Relaxed structures from a DFT study of C on N's site next to Ge on Al's site in AlN (P63mc)

They can include metastable forms, forms that only their symmetry keeps from distorting, and reference structures, such as a clean host or a free molecule. Many lattices were held, and may come from another functional. Learned potentials proposed many of the starting structures, and made any amorphous part.

A supercell with the defect (35 Al, 1 C, 1 Ge and 35 N atoms), relaxed in r2SCAN:
72
Lattice="-7.7678 -2.6908 -4.9789 7.7678 2.6908 -4.9789 4.6607 -8.0725 4.9789" pbc="T T T"
N -1.555 -0.9 -8.051
N 1.547 -0.895 -8.055
Al -0.001 -1.801 -7.491
C -1.546 -4.482 -5.553
N 1.572 -4.469 -5.565
N 4.655 -4.489 -5.569
N -3.128 -1.774 -5.565
N 0.021 -1.788 -5.564
N 3.107 -1.796 -5.568
N 4.664 0.901 -5.567
Al 1.544 -6.293 -4.976
Al 4.657 -6.277 -4.973
Al -3.131 -3.572 -4.961
Ge -0.026 -3.604 -4.978
Al 3.132 -3.574 -4.966
Al -1.574 -0.9 -4.976
Al 1.578 -0.886 -4.967
Al 4.668 -0.895 -4.998
Al 6.208 1.796 -4.974
N -4.657 -6.279 -3.079
N -1.552 -6.307 -3.052
N 1.553 -6.276 -3.08
N 4.657 -6.282 -3.076
N 7.762 -6.274 -3.076
N -3.13 -3.574 -3.052
N 0.027 -3.574 -3.062
N 3.115 -3.586 -3.073
N 6.213 -3.598 -3.111
N -1.555 -0.901 -3.08
N 1.557 -0.894 -3.075
N 4.652 -0.894 -3.11
N 7.78 -0.891 -3.11
Al -3.11 -7.186 -2.486
Al 0.003 -7.185 -2.481
Al 3.107 -7.178 -2.487
Al 6.213 -7.174 -2.488
Al -4.669 -4.484 -2.486
Al -1.574 -4.498 -2.522
Al 1.582 -4.493 -2.474
Al 4.673 -4.485 -2.487
Al 7.757 -4.48 -2.486
Al -3.116 -1.788 -2.482
Al 0.004 -1.768 -2.476
Al 3.116 -1.788 -2.484
Al 6.213 -1.796 -2.512
Al 9.319 -1.788 -2.514
Al 4.657 0.885 -2.485
N -1.56 -9.862 -0.585
N 0.006 -7.173 -0.589
N 3.107 -7.187 -0.587
N 6.214 -7.181 -0.587
N -1.547 -4.483 -0.616
N 1.561 -4.488 -0.588
N 4.655 -4.508 -0.588
N 7.778 -4.511 -0.587
N 10.871 -4.48 -0.587
N -0.007 -1.787 -0.59
N 3.086 -1.789 -0.587
Al -0.01 -8.96 0.006
Al -1.55 -6.278 -0.02
Al 1.555 -6.282 0.004
Al 4.658 -6.288 0.003
Al 7.772 -6.288 0.005
Al 0.002 -3.587 -0.017
Al 3.119 -3.583 -0.002
Al 6.217 -3.618 0.017
Al 1.547 -0.893 0.003
N 1.553 -6.277 1.906
N 4.657 -6.288 1.902
N 7.769 -6.284 1.903
Al 3.104 -7.177 2.492
Al 6.215 -7.172 2.495

A supercell with the defect (35 Al, 1 C, 1 Ge and 35 N atoms), relaxed in HSE06:
72
Lattice="-7.7678 -2.6908 -4.9789 7.7678 2.6908 -4.9789 4.6607 -8.0725 4.9789" pbc="T T T"
N -1.555 -0.9 -8.05
N 1.547 -0.895 -8.054
Al -0.001 -1.802 -7.49
C -1.542 -4.479 -5.55
N 1.567 -4.465 -5.563
N 4.654 -4.489 -5.569
N -3.128 -1.774 -5.565
N 0.022 -1.794 -5.561
N 3.107 -1.796 -5.568
N 4.664 0.901 -5.567
Al 1.544 -6.292 -4.977
Al 4.657 -6.277 -4.973
Al -3.13 -3.573 -4.962
Ge -0.021 -3.602 -4.977
Al 3.132 -3.574 -4.966
Al -1.574 -0.902 -4.976
Al 1.578 -0.886 -4.967
Al 4.668 -0.895 -4.999
Al 6.208 1.796 -4.974
N -4.658 -6.279 -3.078
N -1.552 -6.308 -3.051
N 1.553 -6.276 -3.08
N 4.657 -6.281 -3.075
N 7.762 -6.274 -3.075
N -3.13 -3.573 -3.052
N 0.028 -3.573 -3.069
N 3.115 -3.585 -3.073
N 6.213 -3.598 -3.112
N -1.554 -0.901 -3.08
N 1.557 -0.894 -3.075
N 4.652 -0.894 -3.111
N 7.78 -0.891 -3.11
Al -3.11 -7.186 -2.486
Al 0.003 -7.185 -2.482
Al 3.107 -7.178 -2.487
Al 6.213 -7.174 -2.488
Al -4.669 -4.484 -2.486
Al -1.573 -4.497 -2.525
Al 1.581 -4.493 -2.474
Al 4.673 -4.485 -2.487
Al 7.757 -4.48 -2.487
Al -3.116 -1.787 -2.482
Al 0.004 -1.769 -2.476
Al 3.117 -1.788 -2.484
Al 6.212 -1.796 -2.51
Al 9.318 -1.788 -2.514
Al 4.657 0.884 -2.486
N -1.561 -9.862 -0.585
N 0.006 -7.173 -0.588
N 3.107 -7.187 -0.587
N 6.214 -7.181 -0.587
N -1.547 -4.483 -0.617
N 1.561 -4.488 -0.589
N 4.655 -4.508 -0.588
N 7.778 -4.511 -0.587
N 10.87 -4.48 -0.586
N -0.008 -1.787 -0.59
N 3.085 -1.79 -0.587
Al -0.01 -8.96 0.006
Al -1.55 -6.278 -0.021
Al 1.555 -6.282 0.004
Al 4.658 -6.288 0.003
Al 7.772 -6.288 0.005
Al 0.002 -3.588 -0.017
Al 3.118 -3.583 -0.002
Al 6.217 -3.617 0.017
Al 1.547 -0.893 0.003
N 1.553 -6.277 1.907
N 4.657 -6.288 1.903
N 7.769 -6.284 1.903
Al 3.104 -7.177 2.492
Al 6.215 -7.172 2.495

A supercell with the defect (35 Al, 1 C, 1 Ge and 35 N atoms), relaxed in PBEsol:
72
Lattice="-7.7678 -2.6908 -4.9789 7.7678 2.6908 -4.9789 4.6607 -8.0725 4.9789" pbc="T T T"
N 1.546 -0.895 -8.054
N -1.556 -0.9 -8.049
Al -0.002 -1.802 -7.49
N 1.57 -4.466 -5.564
N 4.655 -4.489 -5.569
N -3.129 -1.775 -5.566
N 0.023 -1.791 -5.562
N 3.107 -1.796 -5.568
N 4.664 0.901 -5.567
C -1.544 -4.48 -5.55
Al 1.543 -6.291 -4.977
Al 4.657 -6.277 -4.973
Al -3.131 -3.572 -4.962
Ge -0.022 -3.603 -4.977
Al 3.133 -3.574 -4.966
Al -1.573 -0.903 -4.977
Al 1.579 -0.886 -4.967
Al 4.669 -0.895 -5.001
Al 6.207 1.797 -4.973
N -4.657 -6.279 -3.078
N -1.552 -6.309 -3.051
N 1.553 -6.276 -3.08
N 4.657 -6.281 -3.075
N 7.762 -6.273 -3.075
N -3.131 -3.573 -3.052
N 0.028 -3.573 -3.065
N 3.115 -3.585 -3.072
N 6.213 -3.597 -3.112
N -1.555 -0.901 -3.08
N 1.557 -0.894 -3.074
N 4.653 -0.895 -3.111
N 7.778 -0.891 -3.109
Al -3.111 -7.187 -2.486
Al 0.004 -7.186 -2.482
Al 3.106 -7.178 -2.487
Al 6.213 -7.174 -2.488
Al -4.67 -4.485 -2.487
Al -1.573 -4.497 -2.528
Al 1.582 -4.493 -2.474
Al 4.673 -4.484 -2.487
Al 7.756 -4.479 -2.487
Al -3.117 -1.786 -2.482
Al 0.004 -1.768 -2.476
Al 3.117 -1.788 -2.484
Al 6.212 -1.796 -2.511
Al 9.318 -1.788 -2.513
Al 4.658 0.883 -2.486
N -1.561 -9.862 -0.585
N 0.007 -7.173 -0.588
N 3.107 -7.188 -0.587
N 6.214 -7.18 -0.587
N -1.547 -4.483 -0.619
N 1.562 -4.488 -0.587
N 4.655 -4.507 -0.588
N 7.777 -4.511 -0.587
N 10.87 -4.479 -0.586
N -0.008 -1.787 -0.589
N 3.086 -1.79 -0.586
Al -0.01 -8.959 0.006
Al -1.55 -6.277 -0.023
Al 1.556 -6.282 0.005
Al 4.658 -6.289 0.003
Al 7.772 -6.289 0.005
Al 0.002 -3.588 -0.017
Al 3.119 -3.583 -0.002
Al 6.217 -3.619 0.017
Al 1.546 -0.893 0.003
N 1.553 -6.277 1.908
N 4.657 -6.288 1.903
N 7.769 -6.284 1.903
Al 3.104 -7.178 2.492
Al 6.215 -7.172 2.495

A supercell with the defect (35 Al, 1 C, 1 Ge and 35 N atoms), relaxed in RPBE:
72
Lattice="-7.7678 -2.6908 -4.9789 7.7678 2.6908 -4.9789 4.6607 -8.0725 4.9789" pbc="T T T"
N 1.547 -0.894 -8.054
N -1.556 -0.899 -8.05
Al -0.002 -1.801 -7.491
C -1.55 -4.484 -5.552
N 1.576 -4.47 -5.566
N 4.656 -4.489 -5.569
N -3.129 -1.775 -5.565
N 0.022 -1.785 -5.565
N 3.107 -1.796 -5.568
N 4.664 0.901 -5.567
Al 1.544 -6.292 -4.978
Al 4.657 -6.277 -4.973
Al -3.132 -3.573 -4.962
Ge -0.025 -3.604 -4.979
Al 3.134 -3.574 -4.966
Al -1.574 -0.901 -4.978
Al 1.579 -0.885 -4.967
Al 4.668 -0.895 -5.001
Al 6.207 1.797 -4.973
N -4.657 -6.278 -3.078
N -1.552 -6.308 -3.052
N 1.553 -6.276 -3.08
N 4.657 -6.281 -3.075
N 7.762 -6.273 -3.075
N -3.131 -3.573 -3.052
N 0.027 -3.574 -3.057
N 3.115 -3.585 -3.072
N 6.213 -3.597 -3.112
N -1.555 -0.901 -3.08
N 1.557 -0.894 -3.074
N 4.653 -0.895 -3.111
N 7.778 -0.891 -3.108
Al -3.111 -7.187 -2.487
Al 0.005 -7.186 -2.482
Al 3.106 -7.178 -2.487
Al 6.213 -7.174 -2.489
Al -4.669 -4.485 -2.487
Al -1.574 -4.498 -2.526
Al 1.582 -4.493 -2.472
Al 4.674 -4.484 -2.487
Al 7.757 -4.479 -2.487
Al -3.117 -1.786 -2.482
Al 0.004 -1.767 -2.475
Al 3.117 -1.788 -2.484
Al 6.211 -1.797 -2.511
Al 9.319 -1.788 -2.515
Al 4.658 0.883 -2.486
N -1.56 -9.862 -0.585
N 0.008 -7.173 -0.588
N 3.107 -7.187 -0.587
N 6.215 -7.179 -0.587
N -1.547 -4.483 -0.618
N 1.562 -4.488 -0.585
N 4.655 -4.508 -0.588
N 7.777 -4.51 -0.587
N 10.871 -4.48 -0.586
N -0.008 -1.787 -0.587
N 3.085 -1.79 -0.587
Al -0.01 -8.959 0.005
Al -1.55 -6.277 -0.022
Al 1.556 -6.282 0.005
Al 4.658 -6.289 0.002
Al 7.772 -6.288 0.005
Al 0.002 -3.588 -0.017
Al 3.119 -3.583 -0.002
Al 6.216 -3.618 0.016
Al 1.546 -0.892 0.003
N 1.553 -6.278 1.908
N 4.657 -6.288 1.903
N 7.769 -6.284 1.903
Al 3.104 -7.178 2.491
Al 6.216 -7.172 2.495
